Calculated properties

r2SCAN predicts that RbTlO (R3m) has a density ρ of 6.979 g/cm³, an average nearest-neighbor distance of 2.563 angstrom, a cell length a of 3.678 angstrom, a lattice parameter c of 18.63 angstrom and an avg. NN distance at the O site (6 neighbors) of 2.602 angstrom.
PBEsol predicts that Sn5SiC6 (Cm, No. 8) has a density ρ of 6.322 g/cm³, an average nearest-neighbor distance of 1.863 angstrom, a cell length a of 6.260 angstrom, a cell length b of 10.10 angstrom, a lattice parameter c of 6.258 angstrom and a lattice parameter β (conventional cell) of 112.9 deg.
r2SCAN gives MgZrIrTl (F-43m, No. 216) a density ρ of 11.62 g/cm³, an average nearest-neighbor distance of 2.875 angstrom, a cell length a of 6.640 angstrom and an avg. NN distance at the Tl site (8 neighbors) of 2.875 angstrom.
r2SCAN gives Hf2PdN (R3m) a density ρ of 13.09 g/cm³, an average nearest-neighbor distance of 2.384 angstrom, a cell length a of 3.174 angstrom, a lattice parameter c of 20.82 angstrom and an avg. NN distance at the Hf site (3 neighbors) of 2.241 angstrom.
PBEsol gives GaTaSe4 (P2/c, No. 13) a density ρ of 6.568 g/cm³, an average nearest-neighbor distance of 2.438 angstrom, a cell length a of 5.981 angstrom, a cell length b of 7.586 angstrom, a lattice parameter c of 6.451 angstrom and a lattice parameter β (conventional cell) of 101.8 deg.
r2SCAN gives ZrPt2O6 (P-31m) a density ρ of 9.213 g/cm³, an average nearest-neighbor distance of 2.026 angstrom, a cell length a of 5.211 angstrom, a lattice parameter c of 4.426 angstrom and an avg. NN distance at the Zr site (6 neighbors) of 2.120 angstrom.
r2SCAN predicts that MgB2SiN4 (I-42m) has a density ρ of 3.351 g/cm³, an average nearest-neighbor distance of 1.699 angstrom, a cell length a of 4.001 angstrom, a lattice parameter c of 8.050 angstrom and an avg. NN distance at the B site (4 neighbors) of 1.655 angstrom.
PBEsol predicts that BaCu2SiTe3Se (Cm) has a density ρ of 5.880 g/cm³, an average nearest-neighbor distance of 2.546 angstrom, a cell length a of 9.510 angstrom, a cell length b of 9.480 angstrom, a lattice parameter c of 6.266 angstrom and a lattice parameter β (conventional cell) of 131.1 deg.
r2SCAN predicts that RuPdCuGa (Pmmm, No. 47) has a density ρ of 10.60 g/cm³, an average nearest-neighbor distance of 2.573 angstrom, a cell length a of 3.034 angstrom, a cell length b of 4.156 angstrom, a lattice parameter c of 4.232 angstrom and an avg. NN distance at the Cu site (14 neighbors) of 2.760 angstrom.
PBEsol predicts that Sn6PbSi3 (R3m) has a density ρ of 5.453 g/cm³, an average nearest-neighbor distance of 2.676 angstrom, a cell length a of 4.395 angstrom, a lattice parameter c of 54.81 angstrom and an avg. NN distance at the Pb site (4 neighbors) of 2.794 angstrom.
r2SCAN gives SrCa3O4 (Pm-3m, No. 221) (under biaxial strain of +2% in the (001) plane) a density ρ of 3.722 g/cm³, an average nearest-neighbor distance of 2.426 angstrom, a smallest first-neighbour distance of strontium of 2.426 angstrom, a first-shell Sr bond distance (max.) of 2.500 angstrom and a strain along the (001) plane normal of -1.000 %.
r2SCAN gives AgSn2 (Pnnm, No. 58) a density ρ of 7.467 g/cm³, an average nearest-neighbor distance of 2.748 angstrom, a cell length a of 4.698 angstrom, a cell length b of 7.386 angstrom, a lattice parameter c of 4.426 angstrom and an avg. NN distance at the Ag site (6 neighbors) of 2.811 angstrom.